{"compound": "Ta3Cr", "system": "(110) film, about 9 Å thick, with Mo for the outermost Cr", "method": "r²SCAN", "density of states within about 0.2 eV of the Fermi level [states/eV per atom]": 0.922}
{"compound": "Sn7ZnO8", "space_group": "Amm2", "system": "Al substituting for Sn (site 2 of 5), 1 in 14", "method": "r2SCAN+D3(BJ)", "lattice constant a [Å]": 3.626, "lattice constant b [Å]": 7.740, "lattice constant c [Å]": 18.92, "mean distance from the doped site to its 4 nearest neighbours [Å]": 1.807, "change in volume per atom [%]": -3.415}
{"compound": "FeIr2Ni(100) slab", "space_group": "#119", "system": "thickness t = 7.3 Å", "method": "r²SCAN", "remark": "doubtful: it includes the strain energy of another functional's geometry", "surface energy [J/m²]": 2.60}
{"compound": "Nb5Ir4Rh(101) slab", "space_group": "#123", "system": "thickness t = 11.2 Å", "method": "HSE", "calculated band gap [eV]": 0.00}
{"compound": "tin monosulfide", "space_group": "#38", "method": "optB88-vdW", "density of states within about 0.4 eV of the Fermi level [states/eV per atom]": 0.062}
{"compound": "NiAl7", "space_group": "#225", "system": "Sn replacing Al (next to 12 Al), 1/28 substitution", "method": "MS-PBEl", "density of states within about 0.4 eV of the Fermi level [states/eV per atom]": 0.405}
{"compound": "MgTi2Rh3", "space_group": "#123", "system": "neutral Mg vacancy, 24-atom supercell", "method": "r2SCAN+SOC", "density of states within about 0.4 eV of the Fermi level [states/eV per atom]": 0.636}
{"compound": "CoCu", "space_group": "#160", "system": "Ni replacing Co (site 1 of 4), 25% Ni doping", "method": "r2SCAN+rVV10", "density of states within about 0.4 eV of the Fermi level [states/eV per atom]": 0.632, "spin polarisation near the Fermi level [%]": -55.57, "net spin moment of the cell [μB]": 6.164, "largest spin moment on one atom [μB]": 1.980}